Calculated properties

| Crystal | Symmetry | Functional | Result |
|---|---|---|---|
| Cd5Zn2Se3Te4 | No. 160 | DFT-PBEsol | enthalpy of formation -0.45 eV per atom |
| PtNi3Al4 | No. 229 | DFT (r2SCAN) | Poisson's ratio (Voigt–Reuss–Hill average) 0.334; v_L (polycrystal) 5.863 km/s; polycrystalline shear wave velocity 2.924 km/s; Debye temperature Θ_D from the average sound velocity 420.7 K |